First-principles data

[LDA] SbScSeTe2, two-dimensional structure, uniaxial Δa/a0 = +1%, with a the shortest lattice vector (remark: doubtful: the k-points may have missed a band edge, or a crossing of bands): ionization energy = 6.0 eV
[HSE06@PBE] BiSbTe3, two-dimensional structure, uniaxial ΔL/L0 = -0.75% along the in-plane direction orthogonal to a shortest lattice vector: ionization energy = 5.2 eV
[PBE] PtSSe, two-dimensional structure: ionization energy = 5.9 eV
[HSEsol] PbSSeSn, two-dimensional structure (remark: doubtful): ionization energy = 3.9 eV
[PBEsol] CrSnTe3, two-dimensional structure: ionization energy = 4.8 eV
[rev-vdW-DF2] Ge2SeTe, two-dimensional structure, +1.5% in-plane biaxial strain: ionization energy = 4.7 eV
[HSE06@PBE] SSeZr, two-dimensional structure (remark: doubtful): ionization energy = 6.2 eV
[PBEsol] GeS2Se2Sn, two-dimensional structure, +1.2% in-plane biaxial strain: ionization energy = 5.9 eV
[PBEsol] SeSn2Te, two-dimensional structure, +1% in-plane biaxial strain: ionization energy = 4.2 eV
[PBE+D4] BiInSe3, two-dimensional structure, +1.6% in-plane biaxial strain (remark: doubtful): ionization energy = 6.2 eV
[rev-vdW-DF2] indium monosulfide, two-dimensional structure, uniaxial ΔL/L0 = +1.5% along the in-plane direction orthogonal to a shortest lattice vector: ionization energy = 6.6 eV
[LDA] Mo2S3Se, two-dimensional structure, -0.8% in-plane biaxial strain (remark: doubtful): ionization energy = 5.8 eV